LiYW2O8 [P2/c]
functional: r2SCAN
specific heat at constant volume at 298 K: 0.374 J g⁻¹ K⁻¹

P2S6Sn [R3]
functional: r²SCAN+rVV10
specific heat at constant volume at 298 K: 0.508 J g⁻¹ K⁻¹

Ag2CsI3 [Pnma]
functional: r²SCAN+rVV10
specific heat at constant volume at 298 K: 0.203 J g⁻¹ K⁻¹

BiScSe3 [P21/m]
functional: r²SCAN+rVV10
specific heat at constant volume at 298 K: 0.244 J g⁻¹ K⁻¹

CuLaMgSe3 [P21/m]
functional: r2SCAN
specific heat at constant volume at 298 K: 0.310 J g⁻¹ K⁻¹

K2O12SrV4 [P4/nbm]
functional: r2SCAN
specific heat at constant volume at 298 K: 0.634 J g⁻¹ K⁻¹

KNdS2 [R-3m]
functional: r²SCAN+rVV10
specific heat at constant volume at 298 K: 0.380 J g⁻¹ K⁻¹

AsCoLiO4 [Pnma]
functional: r²SCAN+U
specific heat at constant volume at 298 K: 0.635 J g⁻¹ K⁻¹

S4SiZn2 [I-42m]
functional: r2SCAN
specific heat at constant volume at 298 K: 0.524 J g⁻¹ K⁻¹

O6ScY3 [R-3]
functional: r2SCAN
specific heat at constant volume at 298 K: 0.486 J g⁻¹ K⁻¹

Na6S4Zn [P63mc]
functional: r2SCAN
specific heat at constant volume at 298 K: 0.775 J g⁻¹ K⁻¹

AuBaBiSr [F-43m]
functional: r²SCAN+rVV10
specific heat at constant volume at 298 K: 0.156 J g⁻¹ K⁻¹

ZnO [R3m]
functional: r2SCAN
specific heat at constant volume at 298 K: 0.489 J g⁻¹ K⁻¹

MgH2P2O6·4H2O [P-1]
functional: r²SCAN+rVV10
specific heat at constant volume at 298 K: 1.16 J g⁻¹ K⁻¹

nitratine (NaNO3) [R-3c]
functional: r2SCAN
specific heat at constant volume at 298 K: 0.963 J g⁻¹ K⁻¹

BeP2Sn [I-42d]
functional: r2SCAN
specific heat at constant volume at 298 K: 0.429 J g⁻¹ K⁻¹